Calculated properties

With r2SCAN+rVV10, we obtain for the etch step (*O)SiF3 + SF4(g) → *OSF3 + SiF4(g) (SF4 breaking the last Si-O back bond; once the site has reacted with 2 HF) on amorphous SiO2 with 4.1 OH per nm² (at the Si that starts bonded to F at 1.56, F at 1.57, F at 1.57 and O at 1.60 Å, whose 1.60 Å bond breaks, 1.45 nm² cell) (remark: one patch of a glass that a learned potential made; one site of one small amorphous model; the surface is metastable, as it has a lower form) a change in the cell's outward dipole (after the step, with any gaseous product gone, from the surface before the step) of -0.03 e Å.

Calculations on the etch step (*N)2(*NH)SiCl + HF(g) + NH3(g) → (*N)2(*NH)SiF + HCl(g) + NH3(g) (HF replacing Cl, with NH3 as the proton's relay) on β-Si$_3$N$_4$(0001) slab covered with 6.0 Cl/nm² and 6.0 NH/nm² (periodic slab with a lateral area of 1.50 nm²) with r2SCAN+rVV10 yield a change in the cell's outward dipole (after the step, with any gaseous product gone, from the surface before the step) of 0.00 e Å.

Calculations on the etch step (*Si)2Si(OH)2 + H2O(g) → (*Si)Si(OH)3 + *SiH (H2O breaking the Si-Si back bond; once the site has reacted with 1 H2O) on hydrogen-terminated silicon (111) with one Si-H bond per top-layer atom (periodic slab with a lateral area of 1.15 nm²) with r2SCAN+rVV10 yield a change in the cell's outward dipole (at the transition state, from the surface before the step) of -0.10 e Å, a Hirshfeld charge of the reacting O atom (at the transition state) of -0.12 e, a Hirshfeld charge of the reacting H atom (at the transition state) of 0.09 e and a change in the cell's outward dipole (with the products adsorbed, from the surface before the step) of -0.05 e Å.

With r2SCAN+rVV10, we obtain for the etch step (*Ge)GeI3 → *GeI + GeI2(g) (GeI2 leaving) on hydrogen-terminated germanium (111) with one Ge-H bond per top-layer atom (periodic slab with a lateral area of 1.25 nm²) a change in the cell's outward dipole (after the step, with any gaseous product gone, from the surface before the step) of 0.16 e Å.